Simulation summary

bare Cu(111), surface Cu atom (bonded to 9 Cu, and to N of the adsorbate; 0.2 Å above the adsorbate-free surface's top heavy atom; one of 2 alike) beside intact adsorbed SiMe2(NMe2)2, coverage 1.14 per nm² by PBEsol ΔSCF on r2SCAN+rVV10 geometries (remark: its lab check passed, but had no case like this) → Cu 2p3/2 BE (vs. E_F, one-point calibration to experiment) 932.44 eV, Cu 2p3/2 chemical shift referenced to the substrate's own Cu 2p3/2 line -0.37 eV